First-principles data

Calculations on a nanosheet of Ca3Cu2O4Br2 (space group #139) (2 layers thick) with HSE06+D3(BJ) yield a work function φ of 5.82 eV.
Calculations on the VHfTaC3 (1 0 0) surface (space group #107) (film 9.4 angstroms in thickness) with HSE06 yield a work function φ of 3.80 eV.
Calculations on the (11-20) surface of MgScS2 (space group R-3m) (5.4 Å film) with PBEsol yield a work function φ of 3.16 eV.
Calculations on the Nb5Sn (1 0 0) surface (space group #65) (film 4.6 angstroms in thickness) with PBEsol yield a work function φ of 4.49 eV.
Calculations on the Sc3Hf2N4 (0 0 1) surface (space group #12) (film 20.2 angstroms in thickness) with r²SCAN yield a work function φ of 3.71 eV.
With r²SCAN+D4, we obtain for the Cu5Al (10-10) surface (space group #189) (film 7.6 angstroms in thickness) a work function φ of 4.54 eV.
With HSE06, we obtain for the HfPd2Ag (1 1 0) surface (space group #123) (film 12.0 angstroms in thickness) a work function φ of 4.39 eV.
Calculations on the Mo2RuNi (1 0 0) surface (space group #139) (film 7.6 angstroms in thickness) with HSE06 yield a work function φ of 4.42 eV.
With r²SCAN, we obtain for the (100) surface of SrNiGa3 (space group I4mm) (10.7 Å film) a work function φ of 3.74 eV.
Calculations on the Ti2Ir3Sn2 (11-20) surface (space group #160) (film 8.8 angstroms in thickness) with BEEF-vdW yield a work function φ of 4.44 eV.
Calculations on the Ti2In2N (11-20) surface (space group #166) (film 10.9 angstroms in thickness) with HSE06 yield a work function φ of 3.67 eV.
With r²SCAN, we obtain for the (001) surface of Co4InS8 (space group F-43m) (9.6 Å film) a work function φ of 5.69 eV.
Calculations on a thin (010)-oriented layer of VCr (roughly 10 Å in thickness, a {110} face of the cubic parent, outermost chromium substituted with molybdenum) with r²SCAN yield a work function φ of 5.02 eV.
Calculations on the CaPtZnAl2 (1 0 0) surface (space group #107) (film 6.2 angstroms in thickness) with HSE06 (remark: doubtful) yield a work function φ of 3.71 eV.
Calculations on a thin (001)-oriented layer of NiCu (around 12 Å in thickness) with LDA yield a work function φ of 5.25 eV.
With r²SCAN, we obtain for the (001) surface of V2Pd3 (space group Cmcm) (8.7 Å film) a work function φ of 4.74 eV.
With r²SCAN+SOC, we obtain for the Mn2Rh3Si (0 1 0) surface (space group #65) (film 6.3 angstroms in thickness) a work function φ of 4.62 eV.
Calculations on the LaPdGaAl2 (0 1 0) surface (space group #44) (film 8.7 angstroms in thickness) with r²SCAN+SOC yield a work function φ of 3.93 eV.
With rev-vdW-DF2, we obtain for the Sc3AuGa2 (1 1 0) surface (space group #123) (film 4.8 angstroms in thickness) a work function φ of 4.07 eV.
With HSE06, we obtain for the (110) surface of TiRuRhZn (space group F-43m) (10.6 Å film) a work function φ of 4.46 eV.
With PBEsol, we obtain for the HfAsP (1 0 0) surface (space group #129) (film 10.7 angstroms in thickness) a work function φ of 4.32 eV.
Calculations on the (110) surface of MgCoAs (space group Pnma) (8.4 Å film) with PBEsol yield a work function φ of 4.12 eV.
With r²SCAN+rVV10, we obtain for the Co8Pt3 (1 0 0) surface (space group #12) (film 11.7 angstroms in thickness) a work function φ of 4.58 eV.
With r²SCAN+SOC, we obtain for the epsilon-Cu3Sn (0 0 1) surface (space group #59) (film 14.3 angstroms in thickness) a work function φ of 4.57 eV.